Computed values

vdW-DF-cx predicts that Sr2TiRuO6 (P4/mmm) (remark: doubtful) has a net magnetic moment μ of 0.03 μ_B/atom. PBE+U gives tetragonal AgZnCrF6 (P42nm) a net magnetic moment μ of 0.33 μ_B/atom.